Computed values

formula, space group, method, mass density [g/cm3], mean nearest-neighbor separation [Å], unit cell dimension a [Å], cell length b [Å], c-axis lattice parameter [Å], average distance from Ni to its 12 nearest neighbors [Å]
CoNi6Ru5, "Immm, #71", DFT (r2SCAN), 10.55, 2.533, 3.598, 7.441, 10.77, 2.572